Computed values

BP in P63/mmc, -1.5% biaxial strain in the (0001) plane
functional: GFN1-xTB (tight binding)
directional harmonic mean hole mass ⟨1/mh*⟩⁻¹: 0.481 m₀
E(ε) − E(0): 13.42 meV/atom
average of the two in-plane principal stresses (tension taken as positive): -8.811 GPa